Q: What does RPBE ΔSCF on r2SCAN+rVV10 geometries give for a surface Ru atom (bonded to 6 Al and 4 Ru, and to N and Sn of the adsorbate; 0.2 Å above the adsorbate-free surface's top heavy atom; one of 2 alike) beside intact adsorbed Sn(NMe2)4 on clean RuAl(110) (coverage 1.00 per nm²) (remark: its lab check passed, but had no case like this; partly dissociated, with a bond stretched by over 18%; at best metastable, as a reacted form is lower)?
A: The E<sub>B</sub>(Ru 3d5/2) − E<sub>B</sub>(substrate Ru 3d5/2) is 0.41 eV.